Simulation summary

Task: estimate the ωB97X-D3(BJ) result for the transition state of the gas-phase protolysis HfCl4 + HN(CH3)2 → Hf(N(CH3)2)Cl3 + HCl (singlet path).
Answer: length of the forming H–Cl bond 1.31 Å and Mayer bond order of the forming H-Cl bond 0.90

Q: What does ωB97X-D3(BJ) give for the transition state of the gas-phase silylation Co(tmeda)Cl2 + SiHCl3 → Co(SiCl3)(tmeda)Cl + HCl (quartet path; tmeda: tetramethylethylenediamine)?
A: The length of the forming H–Cl bond is 1.35 Å and the Mayer bond order of the forming H-Cl bond is 0.76.